The band of the Si-C stretch of CH3 bonded to Si (mixed with the skeletal bend at Si bonded to C, two N and O; one mode per cell) at the reacting site after the step O-H* + SiMe2(NMe2)2 → O-SiMe(NMe2)2* + CH4 on α-cristobalite SiO₂(101) slab bearing 4.9 single silanols (≡Si-OH) per square nanometer of surface (1.6 nm² per periodic cell) was studied in r²SCAN+rVV10 (remark: not checked against measurements; the product may have lower forms), where its absolute IR intensity A per cell (E-field perpendicular to the surface) equals 0.1 km/mol.
Within r²SCAN+rVV10, the band of the wag of CH2 bonded to C and Si (mixed with the rock of CH3 bonded to C; one mode per cell) at the reacting site after the step Si-H* + Si(nPr)Cl3 → Si-Si(nPr)Cl2* + HCl on dimerized Si(100) slab (2×1 reconstruction, one terminal H per dimer atom) (1.2 nm² per periodic cell) (remark: not checked against measurements; this method's intensities are noisy on Si and Ge, and weak ones by twofold or more; the product may have lower forms) is found to have an absolute IR intensity A per cell (E-field perpendicular to the surface) of 1.5 km/mol.